DFT results

Calculations on In2Ga2S5Se in C2 with HSE yield a calculated band gap Eg of 1.0 eV.

Calculations on GaAlN2 in R3m with evGW0@r²SCAN yield a calculated band gap Eg of 4.5 eV.

Calculations on Sc5C3N in P6_3mc with r²SCAN yield a calculated band gap Eg of 0.2 eV.

Calculations on SrCaSb in I4/mmm (P = 8 GPa) with BEEF-vdW yield a calculated band gap Eg of 0.0 eV.

Calculations on Cu3AlNi2O6 in C2/m with HSE03 (remark: doubtful: this method may have relaxed the cell to another structure than the given one) yield a calculated band gap Eg of 0.5 eV.

Calculations on InGaSe2Te in Cm ((001) in-plane biaxial strain of -2.25%, no out-of-plane cell relaxation) with HSE06+D3(BJ) (remark: doubtful: the run may have ended in a false, metastable or unconverged electronic or spin state) yield a calculated band gap Eg of 0.2 eV.

Calculations on BeCdZnS3 in Cm with r²SCAN yield a calculated band gap Eg of 2.3 eV.

Calculations on TiP in R3m with HSE yield a calculated band gap Eg of 0.0 eV.

Calculations on WMo3SSe7 in P3m1 with rVV10 yield a calculated band gap Eg of 0.5 eV.

Calculations on ZrIr2Pt in Cmmm with GGA-PBEsol yield a calculated band gap Eg of 0.0 eV.

With HISS, we obtain for WTi3C4 in Pmm2 a calculated band gap Eg of 0.0 eV.

With HSE, we obtain for Na2Ga2O2SSe in Pm (-2% (001) biaxial strain) a calculated band gap Eg of 3.5 eV.